Simulation summary

We ran PBEsol at r²SCAN's lattice on the N–Ga complex (N_i–Ga_Al) in wurtzite AlN (P6_3mc) (charge +3, C1 symmetry, local vibrational mode: the only one, mainly a stretch of N-N) (remark: the structure may be metastable in r2SCAN) and found that its harmonic wavenumber is 2044 cm-1.

When a Ga atom (in C2H6GaO; bonded to O and C, and to 2 O of the surface) of the adsorbed product of the step O-GaMe2* + N2O → O-GaMe(OMe)* + N2 (earlier: GaMe3 binds at O-H and loses Me as CH4) on hydroxylated β-Ga2O3(010) (5.8 terminal OH/nm², 5.8 bridging OH/nm²) (coverage 0.73 per nm²) is calculated with PBEsol ΔSCF on r²SCAN+rVV10 geometries (remark: its lab check passed, but had no case like this; the product may have lower forms), the core-level Ga 2p3/2 binding-energy shift (relative to the substrate's own line) is 0.60 eV.

We ran B2GP-PLYP-D3(BJ)//ωB97X-D3(BJ) on the gas-phase dissociative ionization e⁻ + Nb(tBu)F4 → NbF4 + tBu⁺ + 2 e⁻ (remark: not checked against measurements) and found that its thermochemical threshold energy at 0 K is 8.82 eV.

When an O atom (bonded to 2 In and 2 Zn; 3.63 Å from the defect) at an O vacancy holding one H (charge +1; as H on metal; the missing O was bonded to 3 In and 1 Zn; nearest metals In at 2.0 Å, In at 2.3 Å, Zn at 2.6 Å, In at 2.7 Å and In at 3.6 Å) in amorphous ternary oxide containing indium and zinc in a mole ratio of 1 to 3 is calculated with r2SCAN (remark: such values missed their lab check; a learned potential made the glass; the sign means little, as η is near 1), the quadrupole coupling C_Q of ¹⁷O is 2.54 MHz and the field-gradient asymmetry η is 0.93.